DFT results

| Compound | Functional | Activation energy for O2 dissociation [eV] | Dissociative adsorption energy of O2 [eV] | φ of the starting surface before O2 is added [eV] |
|---|---|---|---|---|
| O2/Cu(111) (clean surface, strain ε = -4%) | BEEF-vdW (Quantum ESPRESSO) | 0.00 | -2.77 | 5.13 |